## ZnY2O4 in Fd-3m
MACE-MPA-0 (machine-learned potential) results
volume: 14.7 Å³ per atom

## titanium orthosilicate in Cmmm, no. 65
DD-RSH-CAM results
calculated band gap: 3.70 eV

## europium iron hydride (Eu$_{2}$FeH$_{6}$) in Fm$\bar{3}$m, no. 225, +1% biaxial strain in the (001) plane
PBEsol+U results
net magnetic moment: 1.56 μB per atom

## In3B2AsSb4 in R3m
GGA-PBEsol results
elastic Debye temperature: 232.6 K